DFT results

At the GGA-PBEsol level, the band of the C-C stretch of CH3 bonded to C (mixed with the N-C stretch of CH2 bonded to C and N; the lower in wavenumber of 2 such; one mode per cell) at the reacting site before the step O-H* + (O)2Hf(NEtMe)2* → (O)3Hf(NEtMe)* + HNEtMe (earlier: Hf(NEtMe)4 binds at O-H and loses NEtMe as HNEtMe, then the grafted group loses NEtMe as HNEtMe to another O-H) on a-SiO₂ surface at a coverage of 4.1 OH/nm² (in-plane cell area of 1.5 nm²) (remark: such values missed their lab check in r2SCAN+rVV10; one small patch, and a learned potential made the glass) shows a harmonic normal-mode frequency of 884 1/cm.